Calculated properties

tetragonal Ti-Ag compound Ti2Ag in I4/mmm, +2% biaxial strain in (001), no Poisson relaxation / DFT-r2SCAN / electronic DOS in a window of about ±0.2 eV centered on the Fermi energy 0.546 states/eV per atom / mean Fermi velocity ⟨vF⟩ 3.878 10⁵ m/s / total energy per atom referenced to zero strain 9.795 meV per atom / average in-plane stress (σxx + σyy)/2 (tensile > 0) 4.599 GPa
tetragonal molybdenum mononitride in I4/mmm / PBE+D3(BJ) / electronic DOS in a window of about ±0.2 eV centered on the Fermi energy 0.459 states/eV per atom / mean Fermi velocity ⟨vF⟩ 4.853 10⁵ m/s / relative total energy (P63mc phase taken as zero) 333.0 meV per atom